Simulation summary

We ran HSE06 on free carriers (electrons) in AgDyTe₂ (P-42₁m, No. 113) and found that its Seebeck coefficient at 600 K and a carrier concentration of 1e+18 cm⁻³ is -593 μV/K, its Seebeck coefficient at 600 K and a carrier concentration of 1e+19 cm⁻³ is -397 μV/K, its Seebeck coefficient at 600 K and a carrier concentration of 1e+20 cm⁻³ is -215 μV/K and its Seebeck coefficient at 600 K and a carrier concentration of 1e+21 cm⁻³ is -92 μV/K. When CuDy₂BaO₅ (Pnma, No. 62) (at 600 kelvin) is calculated with r2SCAN, the cubic-to-harmonic force ratio in percent at classical thermal displacements is 21, the percentage contribution of four-phonon processes to the scattering of heat-carrying phonons is 10 and the percentage of lattice thermal conductivity from wave-like tunnelling is 26.